Simulation summary

Within RPBE, interstitial O at the asymmetric 53° grain boundary (12 -10 -2 3)/(-4 -6 10 13) in hcp Ru (site ranked 153 of 161 by stability with a machine-learned interatomic potential (1 = most stable), 0.77 solute atoms/nm²) (remark: not checked against measurements) is found to have a ΔE_seg (reference: solute at its most stable site in bulk Ru, negative = favourable) of 0.42 eV.